formula, space group, method, bulk modulus K [GPa], experiment
Cs3ZnF5, I4/mcm, DFT-r2SCAN, 25, -
triclinic Mo6LaLiSe6S2, P1, r2SCAN+rVV10, 83, -
cubic nickel diphosphide, -, DFT (LDA), 178, -
CuB2O4, I-42d, r2SCAN+U, 190, -
orthorhombic PdHoSb, Pnma, DFT-r2SCAN, 100, -
rhombohedral Ti5Ca3O12, R-3c, r2SCAN+U, 123, -
rhombohedral PbHfO3 (lead hafnate), R3c, DFT-r2SCAN, 95, "PbHfO3 (orthorhombic perovskite, Pbam): bulk modulus 142 GPa"
trigonal Pd9B2, P-31m, DFT-r2SCAN, 172, -
trigonal CuLuS2, P3m1, DFT-PBEsol, 89, -
Sb(TeO3)Cl, Pnma, r2SCAN+D4, 33, -
ScCuSb, P3m1, DFT-r2SCAN, 87, -
trigonal Al6ZnSiP8, P3m1, DFT-r2SCAN, 89, -
triclinic Al6ZnOs4Si, P1, DFT-r2SCAN, 210, -
rhombohedral GaGeTe (gallium germanium telluride), R-3m, r2SCAN+rVV10, 33, -
Ba2La3Zn4, I4/mmm, r2SCAN+rVV10, 31, -
trigonal AlTe (aluminum monotelluride), P-3m1, r2SCAN+rVV10, 25, -
orthorhombic RuMoSi, Pnma, DFT-r2SCAN, 268, -
monoclinic Y4C7, P2_1/c, DFT-r2SCAN, 118, -
orthorhombic AgLuSe2, Pnma, DFT-r2SCAN, 56, -
trigonal Au7Pd3, P3, DFT-r2SCAN, 162, -
triclinic TiPtMg2Cs2Sb2O12, P-1, DFT-r2SCAN, 76, -
hexagonal Ni3Zr2Si, P6_3/mmc, DFT-r2SCAN, 177, -
YIn3S6, P21/m, DFT-r2SCAN, 71, -
CaFe2O4-type strontium indate, -, DFT-r2SCAN, 147, -
Sc5Bi3, P63/mcm, r2SCAN+rVV10, 73, -
cubic Mo3Ba4S7, Fm-3m, DFT-r2SCAN, 50, -
SeO2, P212121, r2SCAN+rVV10, 25, -
cubic Zn3Pt12Ca, Im-3m, DFT-r2SCAN, 209, -
orthorhombic SnNi2Dy2, Immm, DFT-r2SCAN, 99, -
tetragonal Rh4PrB4, P4_2/nmc, DFT-r2SCAN, 235, -
trigonal Ni5Ba4K2TeO18, P-3m1, r2SCAN+U, 80, -
hexagonal V3B4S, P-6m2, DFT-r2SCAN, 256, -